formula	space group	case	theory	cell volume per atom [Å³ per atom]
Ba3Ga2Ge2	Immm	+1.2% biaxial strain in the (001) plane	PBEsol	30.8
Fe2Al3Ga	Fd-3m	-	HSE06	13.1
orthorhombic CuO2Sr	-	-3.6% uniaxial strain along [001]	CHGNet 0.3.0 (machine-learned potential)	14.4
Ti4AgAl5	P4/mmm	-	r2SCAN	16.1
Sr2Ca2Sb2Te	I4/mmm	-	HSE06	38.9
Ge2HfO8Ti	I-4	+0.8% biaxial strain in the (001) plane	PBEsol	9.9
Co3Ni	I4/mmm	-	PET-OMat-S (machine-learned potential)	10.8
chromium diarsenide	Pnn2	at 7.5 GPa	r2SCAN	16.6
MoNb5W4	P4/mmm	-	N12	16.6
Ca2O6TiW	C2/m	-	r2SCAN	11.6
AlAuGe2V4	P-6m2	-	HSE06	14.4
MoS8Sn3	P3m1	-	rev-vdW-DF2	21.8
Tl4IrS4	C2/m	-	MACE-MPA-0 (machine-learned potential)	25.4
BIn5P4Sb2	Cm	-	MACE-MPA-0 (machine-learned potential)	26.6
MgNbRuAl	F-43m	-	N12	15.4
AuCl6Cs2H	I4/mmm	-	HSE06	30.5